1. tantalum cluster (n = 5) on a monolayer MoSe₂ support: r2SCAN+rVV10 (remark: this method missed its lab check; reactions weren't searched for, so a lower one may exist) energy of the surface-bond-breaking configuration relative to the lowest-energy intact configuration -2.46 eV